Computed values

[r²SCAN+D3(BJ)] ScHBr₂ (P6₃/mmc): CBM effective mass = 1.65 m_0
[r²SCAN] SrInSnH (P3m1): CBM effective mass = 0.20 m_0
[r²SCAN] LaAlSe2 (Pm): CBM effective mass = 0.44 m_0
[r²SCAN] CuHg₂GaS₄ (I-42m) (remark: doubtful: the gap is so narrow that the bands may be inverted): CBM effective mass = 0.05 m_0
[GGA-PBEsol] Cs₂LaReN₄ (I-4): CBM effective mass = 0.56 m_0
[HSE] Cd4MgHgSe4Te2 (Pmn21), 2 + 2 superlattice: CBM effective mass = 0.10 m_0
[GGA-PBEsol] Ag₂ScInS₄ (P222₁), superlattice, 2/2 stacking: CBM effective mass = 0.29 m_0
[r²SCAN] Ba₂Ca₂SeSTe₂ (Pm), superlattice, 1/1 stacking (remark: doubtful): CBM effective mass = 0.40 m_0
[TASK] ordered MgSe₀.₅S₀.₅ (Pca2₁), superlattice, 2/2 stacking: CBM effective mass = 0.29 m_0
[WC] Ga₂Te₃ (gallium(III) telluride) (I4₁md): CBM effective mass = 0.33 m_0; vs observed: Ga2Te3 (α, cubic, F-43m): electron mass 0.39 m_e
[r²SCAN] InGaV₂O₈ (P2), superlattice, 1/1 stacking: CBM effective mass = 2.20 m_0
[SCAN] cassiterite (tin dioxide): CBM effective mass = 0.21 m_0; vs observed: electron mass 0.3 m_e (density-of-states)
[rev-vdW-DF2] LiTlBr₂Cl₂ (Cm), superlattice, 1/1 stacking: CBM effective mass = 0.36 m_0
[HSE] LiLa₂AuO₂TeS (Pm), superlattice, 2/2 stacking: CBM effective mass = 0.40 m_0
[r²SCAN] BeHgGe2As4 (I-4): CBM effective mass = 0.04 m_0
[BEEF-vdW] LiNbFePb (F-43m): CBM effective mass = 0.47 m_0
[r²SCAN+D3(BJ)] TiPt₂Se₃S₃ (R3), superlattice, 1/1 stacking: CBM effective mass = 1.61 m_0
[rSCAN] cubic perovskite yttrium orthoaluminate (Pm-3m): CBM effective mass = 0.47 m_0
[vdW-DF3-opt2] NaTaO₃ (sodium tantalate) (R3c): CBM effective mass = 0.54 m_0
[GLLB-SC] CdHgMg₄S₂Te₃Se (Cm), superlattice, 1/1 stacking: CBM effective mass = 0.16 m_0
[LDA] Hf2Au2InGa (R3m), 1 + 1 superlattice: CBM effective mass = 0.34 m_0
[HSE] Rb2Zn2AsP (P-6m2), 1 + 1 superlattice: CBM effective mass = 0.13 m_0
[GGA-PBEsol] Pb₄SSeTe₂ (R-3m): CBM effective mass = 0.12 m_0
[HSE] ordered Ba₀.₅Ca₀.₅O₂ (Cmmm), superlattice, 1/1 stacking: CBM effective mass = 0.64 m_0